{"formula": "hydroxylated monoclinic HfO2(-111), with 2.3 terminal OH and 2.3 bridging OH per nm²", "case": "band of the antisymmetric Hf-O stretch of O bonded to three Hf and Si (mixed with the skeletal bend at Si bonded to three Cl and two O; one mode per cell) at the reacting site after the step O-H* + SiCl4 → O-SiCl3* + HCl, 1.3 nm² cell", "xc": "r2SCAN+rVV10", "remark": "not checked against measurements; the product may have lower forms; less sure, as it couples to atoms that were held", "infrared intensity (per cell, field normal to the surface) [km/mol]": 18}
{"formula": "β-Si3N4(0001) with 6.0 NH2/nm² and 6.0 NH/nm²", "case": "band of the torsion of CH3 bonded to C (mixed with the rock of CH3 bonded to C; skeletal bend at Ru bonded to six C and N; one mode per cell) at the reacting site after the step Ru(dmbd)(CO)3 → Ru(dmbd)(CO)2* + CO (dmbd = 2,3-dimethylbutadiene), lateral cell size 1.5 nm²", "xc": "rev-vdW-DF2", "remark": "not checked against measurements; the product may have lower forms", "infrared intensity (per cell, field normal to the surface) [km/mol]": 0.1}
{"formula": "Q³ α-cristobalite SiO2(101) surface (4.9 SiOH nm⁻²)", "case": "band of the O-H stretch of hydrogen-bonded OH bonded to Ge (one mode per cell) at the reacting site after the step Ge-O-H* + HfCl4 → Ge-O-HfCl3* + HCl (earlier: GeCl4 binds at O-H and loses Cl as HCl, then H2O replaces the grafted group's Cl with OH, releasing HCl (three times)), lateral cell size 1.6 nm²", "xc": "r2SCAN+rVV10", "remark": "not checked against measurements; the product may have lower forms", "infrared intensity (per cell, field normal to the surface) [km/mol]": 13}
{"formula": "a-InGaZnO4 surface at a coverage of 6.9 OH/nm²", "case": "band of the bend of OH bonded to Ga (the lower in wavenumber of 2 such; one mode per cell) at the reacting site before the step O-HfCl3* + H2O → O-HfCl2(OH)* + HCl (earlier: HfCl4 binds at O-H and loses Cl as HCl), lateral cell size 1.2 nm²", "xc": "rev-vdW-DF2", "remark": "not checked against measurements; one small patch, and a learned potential made the glass; other bonds also changed, which the equation doesn't show", "infrared intensity (per cell, field normal to the surface) [km/mol]": 12}
{"formula": "H/Si0.5Ge0.5(100)-(2×1) with two H per dimer (one on each atom)", "case": "band of the bend of SiH bonded to two Ge and Si (mixed with the bend of SiH bonded to three Ge; 5 modes per cell), lateral cell size 1.2 nm²", "xc": "rev-vdW-DF2", "remark": "not checked against measurements; one random arrangement of the alloy", "infrared intensity (per cell, field normal to the surface) [km/mol]": 0.5}
{"formula": "Si(001)-(2×1) surface terminated with hydrogen except at the reaction site", "case": "band of the Ge-H stretch of GeH bonded to Ge and two Si (one mode per cell) at the reacting site after the step SiH3CH3(g) → SiH2CH3* + H* (at the two atoms of one dimer (bare Ge and bare Ge)), lateral cell size 2.4 nm²", "xc": "GGA-PBEsol", "remark": "not checked against measurements; the product may have lower forms", "infrared intensity (per cell, field normal to the surface) [km/mol]": 18}
{"formula": "cubic (zinc-blende) ZnS(110) with H2S adsorbed two-thirds molecularly and one-third dissociatively as SH and H, at one molecule per surface Zn site", "case": "band of the antisymmetric Hf-Cl stretch of Cl bonded to Hf (one mode per cell) at the reacting site after the step S-H* + HfCl4 → S-HfCl3* + HCl, lateral cell size 1.2 nm²", "xc": "r2SCAN+rVV10", "remark": "not checked against measurements; the product may have lower forms", "infrared intensity (per cell, field normal to the surface) [km/mol]": 4.2}
{"formula": "bare Mo(110)", "case": "band of the Pt-C stretch of CH3 bonded to two Mo and Pt (mixed with the Pt-C stretch of CH3 bonded to Pt; one mode per cell) at the reacting site after the step Pt(MeCp)Me3 → Pt(MeCp)Me2* + Me*, 1.1 nm² cell", "xc": "r2SCAN+rVV10", "remark": "not checked against measurements; other bonds also changed, which the equation doesn't show; the product may have lower forms", "infrared intensity (per cell, field normal to the surface) [km/mol]": 1.5}